Calculated properties

Compound; Space group; Functional; Remark; Result
ErAlO3; Pnma; DFT (r2SCAN); 4f moments left out; magnetic moment 0.00 μB per atom
ZrGeTe3; Pnma; DFT (r2SCAN); -; "shear modulus G 10 GPa; tensile modulus 25 GPa"
CaCuSn; F-43m; DFT (r2SCAN); -; bulk modulus K 56 GPa
TiNb4In; Cmmm; DFT (r2SCAN); the magnetic order is undecided; "maximum local magnetic moment 0.31 Bohr magnetons; μ_0M 0.00 T; magnitude of the spin polarization at the Fermi level 0.00 %; magnetic energy difference ΔE = E_other − E_FM (lowest-energy other order) -2 meV per magnetic atom"